Task: estimate the r2SCAN result for orthorhombic BaCu<sub>3</sub>O<sub>4</sub> (Cmmm) (+2.25% uniaxial strain along [001]).
Answer: applied uniaxial stress (σ > 0 for tension) 1.450 GPa